Computed values

According to r2SCAN with HSE06 band edges, MgPd on Si(111) (remark: this method failed its lab check) has an electron barrier of 0.69 eV and a hole barrier of 0.43 eV.
At the r2SCAN+rVV10 with HSE06 band edges level, tetragonal MnIr(112) on top of tetragonal NiSi$_3$P$_4$(101) (remark: this method failed a lab check: a barrier's change between two metals on one substrate) shows an electron barrier of 0.56 eV and a hole barrier of 0.35 eV.
According to r2SCAN with HSE06 band edges, Pd$_5$In$_3$ on InAlAs$_2$(001) (remark: this method failed its lab check) has an electron barrier of 0.69 eV and a hole barrier of 0.67 eV.
At the r2SCAN+rVV10 with HSE06 band edges level, hexagonal Ti$_2$AlC(0001) on top of rhombohedral Al$_2$O$_3$(0001) (remark: this method failed a lab check: a barrier's change between two metals on one substrate) shows an electron barrier of 3.49 eV and a hole barrier of 4.70 eV.
According to r2SCAN with HSE06 band edges, Ta5B6 on ZnO(10-10) (remark: this method failed its lab check) has an electron barrier of 0.02 eV and a hole barrier of 2.48 eV.
At the r2SCAN with HSE06 band edges level, ErAu on GaN(0001) (remark: this method failed its lab check; 4f levels left out) shows an electron barrier of 1.14 eV and a hole barrier of 2.02 eV.
At the r2SCAN with HSE06 band edges level, TaB on AlGaAs2(001) (remark: this method failed its lab check) shows an electron barrier of 0.91 eV and a hole barrier of 0.82 eV.
According to r2SCAN with HSE06 band edges, YRh$_2$ on Ge(111) (remark: this method failed its lab check) has an electron barrier of 0.43 eV and a hole barrier of 0.23 eV.